Computed values

According to LAK on r2SCAN geometries, an O atom (bonded to 3 In and 1 Zn; 3.92 Å from the defect) at interstitial H (charge -1; as H on metal; nearest metals In at 1.9 Å, In at 2.0 Å, Zn at 3.3 Å, Zn at 3.3 Å and Ga at 3.3 Å) in InGaZnO₄ with an amorphous structure (remark: such values missed their lab check; a learned potential made the glass; usually not the lowest form at this charge) has a quadrupole coupling C_Q of ¹⁷O of 3.33 MHz.